When CuCdZnO3 [Imm2] is calculated with PBE, the density is 6.062 g/cm³, the mean distance to the nearest neighbour is 2.033 Å, the lattice constant a is 3.587 Å, the lattice constant b is 3.632 Å, the lattice constant c is 12.17 Å and the mean distance from the Cu site to its 4 nearest neighbours is 1.958 Å.
When MgSe (Fm-3m) is measured, the density is 4.21 g/cm³ (rock salt) and a = 5.452 Å (rock-salt). When rock-salt MgSe [Fm-3m] is calculated with PBEsol, the density is 4.242 g/cm³, the mean distance to the nearest neighbour is 2.724 Å, the lattice constant a is 5.448 Å and the mean distance from the Se site to its 6 nearest neighbours is 2.724 Å.